Simulation summary

| Formula | System | Method | Remark | Zn 1s XPS binding energy shift (initial-state approximation) referenced to the mean of all Zn sites in the defect-free film [eV] | Initial-state chemical shift of the Zn 1s XPS binding energy from the same atom's defect-free value [eV] |
|---|---|---|---|---|---|
| low-density a-InGaZnO$_{4}$ model with ρ = 5.53 g·cm⁻³ | Zn atom (bonded to 4 O; 3.39 Å from the defect) at interstitial H (charge -1; as H on metal; nearest metals Ga at 1.5 Å, Ga at 2.5 Å, Ga at 2.6 Å, Zn at 3.2 Å and Ga at 3.4 Å) | r2SCAN | not checked against measurements; a learned potential made the glass; usually not the lowest form at this charge; includes a lasting rearrangement of the glass; without the cell's charged background, about 0.2 eV higher per unit of positive charge; with the core hole its sign may differ | 0.01 | -0.01 |
| amorphous In-Ga-Zn oxide (In:Ga:Zn = 1:1:4) | Zn atom (bonded to 4 O; 3.77 Å from the defect) at an O vacancy holding two H (charge 0; as two H on metals; the missing O was bonded to 2 Ga and 1 Zn; nearest metals Zn at 1.9 Å, Ga at 1.9 Å, Ga at 2.1 Å, Ga at 3.0 Å and Ga at 3.1 Å) | r2SCAN | not checked against measurements; a learned potential made the glass; includes a lasting rearrangement of the glass; with the core hole its sign may differ | -0.01 | 0.04 |
| amorphous oxide with a metal composition of In:Ga:Zn = 1:3:6 | Zn atom (neighbours O at 1.91, 1.96 and 2.01 Å; H at 1.71 Å; nearest metal Zn at 2.89 Å; 1.71 Å from the defect) at interstitial H (charge -1; as H on metal; nearest metals Zn at 1.7 Å, In at 1.8 Å, In at 2.7 Å, Zn at 3.3 Å and In at 3.4 Å) | r2SCAN | not checked against measurements; a learned potential made the glass; usually not the lowest form at this charge; without the cell's charged background, about 0.2 eV higher per unit of positive charge; with the core hole its sign may differ | 0.23 | 0.00 |
| amorphous In-Ga-Zn oxide (In:Ga:Zn = 1:1:2) | Zn atom (bonded to 4 O; to 5 O without the defect; 3.99 Å from the defect) at an O vacancy holding one H (charge -1; as H on metal; the missing O was bonded to 2 In and 2 Zn; nearest metals Zn at 1.6 Å, In at 1.9 Å, Zn at 2.3 Å, In at 2.8 Å and Zn at 3.5 Å) | r2SCAN | not checked against measurements; a learned potential made the glass; metals trap two of the electrons, and in HSE06 such forms are almost never as stable as charge +1; without the cell's charged background, about 0.2 eV higher per unit of positive charge; with the core hole its sign may differ | 0.17 | 0.18 |
| amorphous In-Zn oxide (In:Zn = 1:1) | Zn atom (bonded to 4 O; 3.19 Å from the defect) at an O vacancy holding one H (charge +1; as H on metal; the missing O was bonded to 1 In and 3 Zn; nearest metals Zn at 1.7 Å, In at 2.2 Å, Zn at 2.4 Å, Zn at 2.5 Å and In at 3.3 Å) | r2SCAN | not checked against measurements; a learned potential made the glass; without the cell's charged background, about 0.2 eV higher per unit of positive charge; with the core hole its sign may differ | -0.02 | -0.08 |
| amorphous oxide with a metal composition of In:Ga:Zn = 3:1:2 | Zn atom (bonded to 4 O; 3.58 Å from the defect) at interstitial H (charge -1; as H on metal; nearest metals Ga at 1.6 Å, In at 2.2 Å, Zn at 3.2 Å, Zn at 3.3 Å and Zn at 3.3 Å) | r2SCAN | not checked against measurements; a learned potential made the glass; usually not the lowest form at this charge; without the cell's charged background, about 0.2 eV higher per unit of positive charge; with the core hole its sign may differ | 0.25 | 0.04 |
| amorphous gallium zinc oxide with an atomic Ga:Zn ratio of 1:1 | Zn atom (bonded to 4 O; 3.77 Å from the defect) at interstitial H (charge -1; as a hydroxyl; nearest metals Ga at 2.2 Å, Ga at 2.4 Å, Zn at 2.4 Å, Zn at 2.6 Å and Zn at 2.7 Å) | r2SCAN | not checked against measurements; a learned potential made the glass; metals trap two of the electrons, and in HSE06 such forms are almost never as stable as charge +1; includes a lasting rearrangement of the glass; without the cell's charged background, about 0.2 eV higher per unit of positive charge; with the core hole its sign may differ | 0.01 | -0.10 |
| amorphous indium zinc oxide with an atomic In:Zn ratio of 1:2 | Zn atom (bonded to 5 O; 2.15 Å from the defect) at an O vacancy (charge 0; the missing O was bonded to 2 In and 3 Zn; nearest metals Zn at 2.0 Å, In at 2.0 Å, Zn at 2.1 Å, In at 2.2 Å and Zn at 2.5 Å) | r2SCAN | not checked against measurements; a learned potential made the glass; it may ionize in a larger cell; with the core hole its sign may differ | 0.31 | 0.27 |
| amorphous oxide with a metal composition of In:Ga:Zn = 1:3:2 | Zn atom (bonded to 3 O and 1 H; to 4 O without the defect; 1.71 Å from the defect) at an O vacancy holding two H (charge 0; as two H on metals; the missing O was bonded to 2 Ga and 1 Zn; nearest metals Ga at 1.7 Å, Zn at 2.0 Å, Ga at 2.0 Å, Ga at 3.1 Å and In at 3.4 Å) | r2SCAN | not checked against measurements; a learned potential made the glass; with the core hole its sign may differ | 0.72 | 0.65 |
| amorphous indium zinc oxide with an atomic In:Zn ratio of 1:5 | Zn atom (bonded to 4 O; to 5 O without the defect; 2.69 Å from the defect) at interstitial H (charge +1; as a hydroxyl; nearest metals Zn at 2.4 Å, Zn at 2.4 Å, Zn at 2.6 Å, Zn at 2.7 Å and Zn at 2.7 Å) | r2SCAN | not checked against measurements; a learned potential made the glass; without the cell's charged background, about 0.2 eV higher per unit of positive charge; with the core hole its sign may differ | -0.01 | 0.34 |
| amorphous In-Ga-Zn oxide (In:Ga:Zn = 5:1:6) | Zn atom (bonded to 3 O; to 4 O without the defect; 3.55 Å from the defect) at an O vacancy holding one H (charge +1; as H on metal; the missing O was bonded to 2 In and 2 Zn; nearest metals Zn at 2.0 Å, In at 2.2 Å, Zn at 2.2 Å, In at 2.3 Å and Ga at 3.7 Å) | r2SCAN | not checked against measurements; a learned potential made the glass; without the cell's charged background, about 0.2 eV higher per unit of positive charge; with the core hole its sign may differ | 0.52 | 0.22 |
| amorphous indium zinc oxide with an atomic In:Zn ratio of 1:3 | Zn atom (neighbours O at 1.94, 1.96 and 2.03 Å; H at 1.64 Å; nearest metal Zn at 2.79 Å; 1.64 Å from the defect) at an O vacancy holding two H (charge 0; as two H on metals; the missing O was bonded to 2 In and 2 Zn; nearest metals Zn at 1.9 Å, Zn at 2.3 Å, In at 2.4 Å, In at 2.6 Å and Zn at 2.7 Å) | r2SCAN | not checked against measurements; a learned potential made the glass; includes a lasting rearrangement of the glass; with the core hole its sign may differ | 0.61 | 0.56 |
| amorphous gallium zinc oxide with an atomic Ga:Zn ratio of 1:5 | Zn atom (bonded to 3 O; 3.33 Å from the defect) at an O vacancy holding one H (charge +1; as H on metal; the missing O was bonded to 4 Zn; nearest metals Zn at 1.7 Å, Zn at 2.1 Å, Zn at 2.7 Å, Zn at 2.7 Å and Ga at 3.2 Å) | r2SCAN | not checked against measurements; a learned potential made the glass; without the cell's charged background, about 0.2 eV higher per unit of positive charge; with the core hole its sign may differ | 1.05 | 0.02 |
| amorphous oxide with a metal composition of In:Ga:Zn = 5:1:3 | Zn atom (bonded to 5 O; 3.95 Å from the defect) at an O vacancy holding one H (charge -1; as H on metal; the missing O was bonded to 1 Ga and 2 Zn; nearest metals Zn at 2.0 Å, Zn at 2.0 Å, Ga at 2.1 Å, In at 2.6 Å and Ga at 3.3 Å) | r2SCAN | not checked against measurements; a learned potential made the glass; metals trap two of the electrons, and in HSE06 such forms are almost never as stable as charge +1; without the cell's charged background, about 0.2 eV higher per unit of positive charge; with the core hole its sign may differ | -0.07 | -0.03 |
| amorphous oxide with a metal composition of In:Ga:Zn = 4:2:3 | Zn atom (bonded to 5 O; to 4 O without the defect; 3.52 Å from the defect) at an O vacancy (charge +2; the missing O was bonded to 2 In, 1 Ga and 1 Zn; nearest metals Zn at 1.8 Å, Ga at 2.5 Å, In at 2.6 Å, In at 2.7 Å and Zn at 3.5 Å) | r2SCAN | not checked against measurements; a learned potential made the glass; the structure isn't a minimum in HSE06; without the cell's charged background, about 0.2 eV higher per unit of positive charge; with the core hole its sign may differ | -0.44 | -0.80 |
| amorphous In-Ga-Zn oxide (In:Ga:Zn = 2:3:1) | Zn atom (bonded to 4 O; to 5 O without the defect; 2.54 Å from the defect) at interstitial H (charge -1; as a hydroxyl; nearest metals Zn at 2.5 Å, Ga at 2.6 Å, In at 2.8 Å, In at 2.9 Å and In at 3.0 Å) | r2SCAN | not checked against measurements; a learned potential made the glass; metals trap two of the electrons, and in HSE06 such forms are almost never as stable as charge +1; includes a lasting rearrangement of the glass; without the cell's charged background, about 0.2 eV higher per unit of positive charge; with the core hole its sign may differ | 0.11 | -0.06 |
| amorphous oxide with a metal composition of In:Ga:Zn = 2:1:2 | Zn atom (bonded to 4 O; 2.40 Å from the defect) at interstitial H (charge -1; as a hydroxyl; nearest metals Zn at 2.4 Å, In at 2.5 Å, Zn at 2.7 Å, Zn at 2.7 Å and In at 2.9 Å) | r2SCAN | not checked against measurements; a learned potential made the glass; metals trap two of the electrons, and in HSE06 such forms are almost never as stable as charge +1; includes a lasting rearrangement of the glass; without the cell's charged background, about 0.2 eV higher per unit of positive charge; with the core hole its sign may differ | 0.04 | -0.02 |
| amorphous In-Ga-Zn oxide (In:Ga:Zn = 2:1:1) | Zn atom (bonded to 4 O; 3.34 Å from the defect) at an O vacancy (charge 0; the missing O was bonded to 1 Ga and 2 Zn; nearest metals Ga at 1.6 Å, Zn at 1.6 Å, Zn at 2.8 Å, Zn at 3.0 Å and Zn at 3.3 Å) | r2SCAN | not checked against measurements; a learned potential made the glass; with the core hole its sign may differ | -0.24 | 0.12 |